Calculated properties

[HSE06 ΔSCF on r2SCAN+rVV10 geometries] bare GaAs(110), C atom (in C2H6Ga; bonded to 3 H and Ga; one of 2 alike) of reacted GaMe3 (split into C2H6Ga (on As) and CH3 (on Ga)), coverage 0.74 per nm² (remark: its lab check passed, but had no case like this; other products may be lower): core-level C 1s binding energy (from the vacuum level of the adsorbate-free surface, calibrated to one measured line) = 288.79 eV